orthorhombic Na2CsH3 [Immm], Ca incorporated on the Na sublattice, 1 in 18 / DD-RSH-CAM / calculated widest gap near the Fermi level 3.884 eV / calculated gap between filled and empty levels 1.066 eV / net spin moment of the cell 1 μB / largest spin moment on one atom 0.062 μB
rock salt indium nitride [Fm-3m], Pd incorporated on the In sublattice, 1 in 16 / PBEsol / density of states within about 0.4 eV of the Fermi level 0.171 states/eV per atom
monoclinic La8Sb3As2S3 [C2/m] / r²SCAN / density of states within about 0.4 eV of the Fermi level 0.373 states/eV per atom / shear modulus (Hill average) 38.65 GPa / Young's modulus (Hill average) 97.02 GPa / energy of mixing from La8As5S3 and La8Sb5S3 in the R-3m structure 30.80 meV/atom / Poisson's ratio (Hill average) 0.255 / longitudinal speed of sound in a polycrystal 4.471 km/s
orthorhombic ordered NbAs0.5P0.5(0 1 0) surface [Imm2], 5.1 Å film / rMS-RPBEl / density of states within about 0.2 eV of the Fermi level 0.905 states/eV per atom
rhombohedral AuBa2O2Cl [R-3m], I incorporated on the Cl sublattice, 1 in 7 / HSE06 / calculated widest gap near the Fermi level 3.607 eV / calculated gap between filled and empty levels 3.607 eV
KHSeO3 [P-1], (110) surface, 10.0 Å film / r²SCAN+D4 / ionization potential 6.74 eV
triclinic HgCd4S2Se3 [P1], P incorporated on the S sublattice (next to 4 Cd), 1 in 6 / r²SCAN / lattice constant a 4.265 Å / lattice constant b 6.033 Å / lattice constant c 11.32 Å / mean distance from the doped site to its 4 nearest neighbours 2.500 Å / change in volume per atom -0.083 %
monoclinic Zr3Co2Si4 [C2/m] / PBEsol / energy of formation -0.91 eV per atom